Calculated properties

HSE06 gives ZnPtCaSr (No. 216) a formation energy per atom of -0.46 eV per atom.